First-principles data

| Compound | Space group | Case | Method | Result |
|---|---|---|---|---|
| orthorhombic Co2S | Cmcm, no. 63 | +1.5% shear strain between [001] and [100] | r²SCAN+D3(BJ) | density of states within about 0.2 eV of the Fermi energy 0.854 states/eV per atom; E_strain 1.244 meV atom⁻¹; tangential stress 1.941 GPa |
| Ca2MgHg4Ga3 | P-4m2 | - | PET-OMat-S (machine-learned potential) | atomic volume 24.0 Å³ per atom |
| tetragonal Ir6MnTa | P4/mmm, no. 123 | spins parallel | PBEsol | maximum local spin moment 2.888 Bohr magnetons; density of states within about 0.4 eV of the Fermi energy 0.742 states/eV per atom; spin polarisation in the vicinity of the Fermi level 34.43 % |
| monoclinic S4Se6Zr5 | C2/m, no. 12 | - | r²SCAN+D3(BJ) | atomic volume 24.5 Å³ per atom |